formula & space group & case & theory & remark & ¹¹⁵In isotropic hyperfine constant [MHz] & anisotropic ¹¹⁵In hyperfine interaction constant b (A∥ = a + 2b) [MHz] \\
\hline
IGZO & No. 10 & Si(Ga)-Li(Zn) associate, Ga and Zn ordered in rows, charge +1, spin 1/2, about C1 symmetry, nucleus: In with 6 O at 2.15 to 2.25 Å, 3.11 Å from the atom with the most spin & r2SCAN on HSE06 geometries & the isotropic part lacks core polarization & -13.6 & -0.43 \\
bixbyite In2O3 & Ia-3 & Ti on In's site next to interstitial O, charge 0, spin 1/2, on the In site with 6 O at a mean 2.19 Å, about C1 symmetry, nucleus: In with 6 O at 2.13 to 2.21 Å, 2.15 Å from the atom with the most spin & DD-PBE0 on HSE06 geometries & this charge is never the stable one; the isotropic part lacks core polarization & -47.4 & -1.43 \\
silicon & - & V(Si)-In(Si) associate, charge -2, spin 1/2, about C2h symmetry, nucleus: In with 6 Si at 2.81 to 2.83 Å, part of the defect, 2.83 Å from the atom with the most spin & DD-PBE0 on HSE06 geometries & the isotropic part lacks core polarization & -230 & 2.61 \\
indium(III) phosphide & - & Pᵢ, charge 0, spin 1/2, about Cs symmetry, nucleus: In with 5 P at 2.53 to 2.93 Å, 2.93 Å from the atom with the most spin, mean of 2 alike & PBEsol on HSE06 geometries & the isotropic part lacks core polarization & 10.5 & -3.76 \\